First-principles data

* clean (100) surface of MgO, reaction Mg* + MoF6(g) → [1 Mo in Mg's place, with 4 F adsorbed]* + MgF2(g) at a top Mg atom (originally bonded to 5 O), surface area of 1.41 nm² per cell: HSE06-D3(BJ)//r²SCAN+rVV10 (remark: not checked against measurements) reaction energy for the conversion step -2.29 eV
* (101) surface of α-cristobalite SiO<sub>2</sub> with 4.9 Si–H bonds per nm², reaction MoOCl4 → MoOCl4* (with its Mo=O added across a bond of the surface's Si, which opens), 10 Pa gas pressure, 1.63 nm² cell: transition-state theory on r²SCAN+rVV10 (remark: this method missed its lab check on sticking probabilities; the product can fall back, so it assumes a further step that takes 1 s; with estimated vibrations) lg(r<sub>net</sub> / s⁻¹) per site, competing pathways excluded, T = 150 °C -20.2, lg(r<sub>net</sub> / s⁻¹) per site, competing pathways excluded, T = 250 °C -19.0, lg(r<sub>net</sub> / s⁻¹) per site, competing pathways excluded, T = 350 °C -18.1, lg(r<sub>net</sub> / s⁻¹) per site, competing pathways excluded, T = 450 °C -17.5